According to PBE0-D3(BJ)//ωB97X-D3(BJ), gaseous TaH2 (name: tantalum dihydride) (remark: not checked against measurements; a ground state's spin is unsure; not a one-electron transition, so may not be a spectrum's first strong band) has a vertical electron affinity of 0.74 eV and an anion vertical detachment energy of 0.83 eV.
At the ωB97M-V//ωB97X-D3(BJ) level, gaseous CFCl (name: chlorofluoromethylene) (remark: not checked against measurements) shows a vertical electron affinity of 0.49 eV and an anion vertical detachment energy of 1.55 eV.
At the r²SCAN-D4//ωB97X-D3(BJ) level, gaseous RuI4 (name: ruthenium tetraiodide) (remark: not checked against measurements; probably a little low, as the bonds to iodine come out too short) shows a vertical electron affinity of 2.86 eV.
According to PBE0-D3(BJ)//ωB97X-D3(BJ), gaseous Mo(EtCp)(CO)(NO) (name: carbonyl(ethylcyclopentadienyl)(nitrosyl)molybdenum) (remark: not checked against measurements) has a vertical electron affinity of 1.16 eV, an adiabatic electron affinity of 1.49 eV and an anion vertical detachment energy of 2.02 eV.
At the PBE0-D3(BJ)//ωB97X-D3(BJ) level, gaseous GeMeI2 (name: diiodo(methyl)germanium) (remark: not checked against measurements; probably a little low, as the bonds to iodine come out too short) shows a vertical electron affinity of 2.13 eV and an anion vertical detachment energy of 3.37 eV.
At the PBE0-D3(BJ)//ωB97X-D3(BJ) level, gaseous CrBr4 (name: chromium tetrabromide) (remark: not checked against measurements) shows a vertical electron affinity of 3.44 eV, an adiabatic electron affinity of 4.06 eV and an anion vertical detachment energy of 4.52 eV.
According to ωB97M-V//ωB97X-D3(BJ), gaseous MnO(OH)2 (name: dihydroxooxomanganese) (remark: not checked against measurements; the double hybrid and the other functionals disagree) has a vertical electron affinity of 1.45 eV.
At the B2GP-PLYP-D3(BJ)//ωB97X-D3(BJ) level, gaseous CI2 (name: diiodomethylene) (remark: not checked against measurements) shows a vertical electron affinity of 1.87 eV, an adiabatic electron affinity of 2.20 eV and an anion vertical detachment energy of 2.36 eV.
At the r²SCAN-D4//ωB97X-D3(BJ) level, gaseous IrHCl (name: chlorohydridoiridium) (remark: not checked against measurements; not a one-electron transition, so may not be a spectrum's first strong band) shows a vertical electron affinity of 1.79 eV.
According to B2GP-PLYP-D3(BJ)//ωB97X-D3(BJ), gaseous GeMe2I (name: iododimethylgermanium) (remark: not checked against measurements; probably a little low, as the bonds to iodine come out too short) has a vertical electron affinity of 1.31 eV and an anion vertical detachment energy of 2.71 eV.
At the B2GP-PLYP-D3(BJ)//ωB97X-D3(BJ) level, gaseous Mo(CO)(N2) (name: carbonyl(dinitrogen)molybdenum) (remark: not checked against measurements; a ground state's spin is unsure; spin-contaminated; an electronic state is unsure) shows a vertical electron affinity of 0.38 eV.
According to PBE0-D3(BJ)//ωB97X-D3(BJ), gaseous Mo(MeCp)(CO)2(NO) (name: dicarbonyl(methylcyclopentadienyl)(nitrosyl)molybdenum) (remark: not checked against measurements) has a vertical electron affinity of 0.26 eV, an adiabatic electron affinity of 0.88 eV and an anion vertical detachment energy of 1.62 eV.
At the PBE0-D3(BJ)//ωB97X-D3(BJ) level, gaseous GaHI2 (name: hydridodiiodogallium) (remark: not checked against measurements; probably a little low, as the bonds to iodine come out too short) shows a vertical electron affinity of 0.55 eV and an anion vertical detachment energy of 2.52 eV.
According to ωB97M-V//ωB97X-D3(BJ), gaseous GaMeI (name: iodo(methyl)gallium) (remark: not checked against measurements; probably a little low, as the bonds to iodine come out too short) has a vertical electron affinity of 1.49 eV and an anion vertical detachment energy of 2.50 eV.
According to CCSD(T)//ωB97X-D3(BJ), gaseous SiClI (name: chloroiodosilylene) (remark: not checked against measurements) has a vertical electron affinity of 1.22 eV, an adiabatic electron affinity of 1.51 eV and an anion vertical detachment energy of 1.65 eV.
According to ωB97M-V//ωB97X-D3(BJ), gaseous BiF5 (name: bismuth pentafluoride) (remark: not checked against measurements; unsure, as CCSD(T) disagrees) has a vertical electron affinity of 3.79 eV, an adiabatic electron affinity of 4.72 eV and an anion vertical detachment energy of 5.49 eV.
At the CCSD(T)//ωB97X-D3(BJ) level, gaseous W(PF3) (name: (trifluorophosphine)tungsten) (remark: not checked against measurements; a ground state's spin is unsure; spin-contaminated) shows a vertical electron affinity of 1.36 eV.
According to B2GP-PLYP-D3(BJ)//ωB97X-D3(BJ), gaseous GaI3 (name: gallium triiodide) (remark: not checked against measurements; probably a little low, as the bonds to iodine come out too short) has a vertical electron affinity of 0.85 eV and an anion vertical detachment energy of 2.91 eV.
At the B2GP-PLYP-D3(BJ)//ωB97X-D3(BJ) level, gaseous MnCp(NH2) (name: amido(cyclopentadienyl)manganese) (remark: not checked against measurements; spin-contaminated; an electronic state is unsure) shows a vertical electron affinity of -0.15 eV.
At the CCSD(T)//ωB97X-D3(BJ) level, gaseous GeHI3 (name: triiodogermane) (remark: not checked against measurements; probably a little low, as the bonds to iodine come out too short) shows a vertical electron affinity of 1.01 eV and an anion vertical detachment energy of 2.74 eV.
At the PBE0-D3(BJ)//ωB97X-D3(BJ) level, gaseous ReI2 (name: rhenium diiodide) (remark: not checked against measurements; probably a little low, as the bonds to iodine come out too short) shows a vertical electron affinity of 2.15 eV and an anion vertical detachment energy of 2.16 eV.
At the ωB97M-V//ωB97X-D3(BJ) level, gaseous VCl3(NMe2) (name: trichloro(dimethylamido)vanadium) (remark: not checked against measurements) shows a vertical electron affinity of 2.54 eV and an adiabatic electron affinity of 3.11 eV.
At the PBE0-D3(BJ)//ωB97X-D3(BJ) level, gaseous YI2 (name: yttrium diiodide) (remark: not checked against measurements; probably a little low, as the bonds to iodine come out too short) shows a vertical electron affinity of 1.38 eV and an anion vertical detachment energy of 1.58 eV.
At the r²SCAN-D4//ωB97X-D3(BJ) level, gaseous FeH(CO)4 (name: tetracarbonylhydridoiron) (remark: not checked against measurements; the double hybrid and the other functionals disagree) shows a vertical electron affinity of 2.01 eV, an adiabatic electron affinity of 2.81 eV and an anion vertical detachment energy of 3.38 eV.
At the PBE0-D3(BJ)//ωB97X-D3(BJ) level, gaseous CdO (name: cadmium monoxide) (remark: not checked against measurements; not a one-electron transition, so may not be a spectrum's first strong band; the neutral has a lower form) shows a vertical electron affinity of 2.00 eV.
At the CCSD(T)//ωB97X-D3(BJ) level, gaseous Cu(CO) (name: carbonylcopper) (remark: not checked against measurements; spin-contaminated) shows a vertical electron affinity of 0.68 eV.
According to ωB97M-V//ωB97X-D3(BJ), gaseous MoI2 (name: molybdenum diiodide) (remark: not checked against measurements; probably a little low, as the bonds to iodine come out too short) has a vertical electron affinity of 2.21 eV and an anion vertical detachment energy of 2.97 eV.
According to ωB97M-V//ωB97X-D3(BJ), gaseous FeOF (name: fluorooxoiron) (remark: not checked against measurements; a ground state's spin is unsure) has a vertical electron affinity of 2.47 eV and an adiabatic electron affinity of 2.54 eV.
According to B2GP-PLYP-D3(BJ)//ωB97X-D3(BJ), gaseous NiI2 (name: nickel diiodide) (remark: not checked against measurements; not a one-electron transition, so may not be a spectrum's first strong band; probably a little low, as the bonds to iodine come out too short) has a vertical electron affinity of 3.84 eV and an anion vertical detachment energy of 3.88 eV.
According to r²SCAN-D4//ωB97X-D3(BJ), gaseous PdF4 (name: palladium tetrafluoride) (remark: not checked against measurements) has a vertical electron affinity of 4.93 eV, an adiabatic electron affinity of 5.48 eV and an anion vertical detachment energy of 5.42 eV.
At the PBE0-D3(BJ)//ωB97X-D3(BJ) level, gaseous CrO2Br (name: bromodioxochromium) (remark: not checked against measurements) shows a vertical electron affinity of 3.17 eV, an adiabatic electron affinity of 3.57 eV and an anion vertical detachment energy of 3.91 eV.
According to PBE0-D3(BJ)//ωB97X-D3(BJ), gaseous ScI2(OH) (name: hydroxodiiodoscandium) (remark: not checked against measurements; probably a little low, as the bonds to iodine come out too short) has a vertical electron affinity of 1.31 eV and an anion vertical detachment energy of 1.73 eV.